Calculated properties

Ga2InP3 (Pmn21, orthorhombic), Ge_P defect (next to 1 Ga and 3 In), 1 out of 12
functional: PET-MAD-S 1.6 (machine-learned potential)
substitution energy: 1.65 eV

V5Ba5O14 (P-3m1, trigonal), N_O defect (2-fold site), 1 out of 14
functional: r²SCAN+rVV10
substitution energy: 3.00 eV